DFT results

* La₄MnOS₆ (P6₃mc), neutral sulfur-site vacancy (3-fold site), 24-atom cell: optPBE-vdW (remark: not the ground state; doubtful: the moment doesn't fit the electron count, so bands are partly filled on this k-mesh) total spin magnetic moment of the cell 9.606 μ_B, largest local spin magnetic moment μ_spin 4.029 μ_B
* magnesium vanadium bromide (Mg₂VBr₆) (C2/m), atomically thin sheet, 1 layer: HSE06+D3(BJ) magnetic moment per atom 0.33 Bohr magnetons per atom
* intermetallic Co₃Pt₃Ni₂ (Immm), (100) face, 3.6 Å film: r²SCAN magnetic moment per atom 1.20 Bohr magnetons per atom
* H₂HgNCl (Pmma), neutral interstitial hydrogen, 40-atom cell: HSE06+D3(BJ) theoretical max. energy gap near E_F 1.760 eV, theoretical ε(lowest unoccupied) − ε(highest occupied) 1.018 eV, total spin magnetic moment of the cell 1 μ_B, largest local spin magnetic moment μ_spin 0.320 μ_B